Task: estimate the ωB97M-V/C-PCM//B3LYP-D4 result for the aqueous cleavage of the Si-N bond of Si(NH2)3-NH2 (a cluster model of silicon nitride) by water (helped by acetic acid) (3 further explicit waters, etchant at 1 mol/L, an alternative to the lowest path found, associative path) (remark: this method missed its lab check; ωB97M-V's Si-N barriers are far below those from measured etch rates).
Answer: Gibbs energy barrier at 25 °C (largest rise from the reactants or any minimum reached first) 47.9 kJ/mol

Task: estimate the r2SCAN+rVV10 result for the reaction Ga* + 3 F* + 3 Sn(acac)2(g) → Ga(acac)3(g) + 3 SnF(acac)(g) at the added Ga atom (originally bonded to 6 F) on (01$\bar{1}$2) surface of GaF$_{3}$ with one extra GaF$_{3}$ unit (2.01 nm² cell) (remark: this method missed its lab check on which materials etch).
Answer: overall reaction energy per atom removed 1.03 eV

Task: estimate the PBEsol result for Lu-substituted wurtzite GaN (8.33% cation-site substitution) (stress-free, one quasi-random Ga44Lu4N48 cell) (remark: not checked against measurements).
Answer: lattice constant a 3.226 Å and lattice constant c 5.214 Å

Q: What does LDA give for a 4-layer stack of H-MoTe2 in AbA CaC AbA BaB stacking (sites lettered from the bottom, anions in capitals) (remark: not checked against measurements)?
A: The lattice constant (fixed at the lone layer's) is 3.465 Å, the electrostatic potential step (vacuum above minus below) is 0.1 mV and the out-of-plane 2D polarization (positive upward) is 0.001 pC/m.

Task: estimate the optB88-vdW//rev-vdW-DF2 result for the reaction AlH(Me-amd)* → Al(Me-amd)* + H* on Al/Rh-terminated RhAl(110) (Me-amd: N,N'-dimethylacetamidinate) (remark: this method puts whole depositions too far uphill).
Answer: reaction energy (each species adsorbed separately) -0.01 eV

Q: What does r2SCAN-D4/SMD//B3LYP-D4 give for the H$_{3}$O⁺-assisted cleavage of the Si–N bond of Si(NH$_{2}$)$_{3}$-NHSiH$_{3}$ (a Si3N4 model cluster) by H$_{3}$PO$_{4}$ in water (3 further explicit waters, etchant at 1 mol/L, its parts already together, associative path) (remark: this method missed its lab check)?
A: The Gibbs energy of the product complex relative to the separated reactants (25 °C) is -137.8 kJ/mol.

Q: What does PBE0-D3(BJ)//ωB97X-D3(BJ) give for gaseous MoI4 (name: molybdenum tetraiodide) (remark: not checked against measurements; probably a little low, as the bonds to iodine come out too short)?
A: The vertical electron affinity is 2.40 eV and the anion vertical detachment energy is 3.29 eV.

Q: What does HSE06 ΔSCF on r2SCAN+rVV10 geometries give for a Cl atom (in Cl4Mo; bonded to Mo; one of 4 alike) of the adsorbed product of the step N-H* + MoCl5 → N-MoCl4* + HCl on β-Si$_{3}$N$_{4}$ (0001) with surface densities of 6.0 nm⁻² for NH$_{2}$ and 6.0 nm⁻² for NH (coverage 0.67 per nm²) (remark: not checked against measurements; the product may have lower forms)?
A: The core-level Cl 2p3/2 binding-energy shift (relative to Cl bonded to H in gaseous HCl) is -5.65 eV.

Task: estimate the HSE06 on r2SCAN geometries result for an In atom (bonded to 6 O at 2.10 to 2.38 Å) in amorphous InGaZnO_x (In/Ga/Zn molar ratio 3/1/2) (defect-free, quenched sample 4) (remark: such values missed their lab check, which had only other elements; a learned potential made the glass).
Answer: quadrupole coupling C_Q of ¹¹⁵In -259 MHz

Q: What does CCSD(T)//ωB97X-D3(BJ) give for the reaction RuH$_{2}$(CO)(g) + e⁻ → RuH(CO)(g) + H⁻(g) (remark: not checked against measurements)?
A: The thermochemical threshold energy at 0 K is 2.25 eV.

Task: estimate the HSE06 ΔSCF on r2SCAN+rVV10 geometries result for a Cl atom (no bond to the surface; accepting 3 H bonds from O) of reacted HCl (split into Cl (with no bond to the surface) and H (on O)) on hydroxylated (111)-oriented MgO slab with 13.1 bridged OH groups per nm² (coverage 1.09 per nm²) (remark: its lab check passed, but had no case like this; other products may be lower).
Answer: core-level Cl 2p3/2 binding energy (from the vacuum level of the adsorbate-free surface, calibrated to one measured line) 200.35 eV

Task: estimate the r²SCAN result for an O atom (bonded to 1 In, 2 Ga and 1 Zn; 2.53 Å from the defect) at an O vacancy (charge 0; the missing O was bonded to 1 In, 1 Ga and 2 Zn; nearest metals Ga at 1.5 Å, In at 1.9 Å, Zn at 2.4 Å, Zn at 2.5 Å and Zn at 3.6 Å) in low-density a-InGaZnO$_{4}$ model with ρ = 5.24 g·cm⁻³ (remark: not checked against measurements; a learned potential made the glass; with the core hole its sign may differ).
Answer: initial-state O 1s binding-energy shift (relative to its element's mean in the defect-free film) 1.19 eV and initial-state O 1s binding-energy shift (relative to the same atom without the defect) 0.17 eV